With PET-OMat-S (machine-learned potential), we obtain for Fe4Co3Ni (P4/mmm) a formation energy of 0.0 eV per atom.